Computed values

Cs2Cu3O4 (R-3m)
functional: the learned potential PET-OMATPES
energy of the lowest competing structure found relative to the crystal (both relaxed with a machine-learned potential only): -6 meV/atom

CaTa2O6 (calcium metatantalate) (Pmc2_1)
functional: the learned potential PET-MAD
energy of the lowest competing structure found relative to the crystal (both relaxed with a machine-learned potential only): 11 meV/atom

RbNa3SnO3 (P2_1)
functional: the learned potential PET-MAD
energy of the lowest competing structure found relative to the crystal (both relaxed with a machine-learned potential only): -9 meV/atom

LiRh2Al (Fm-3m)
functional: the learned potential PET-MAD
energy of the lowest competing structure found relative to the crystal (both relaxed with a machine-learned potential only): 27 meV/atom

cubic thallium monoiodide
functional: the learned potential PET-MAD
energy of the lowest competing structure found relative to the crystal (both relaxed with a machine-learned potential only): -9 meV/atom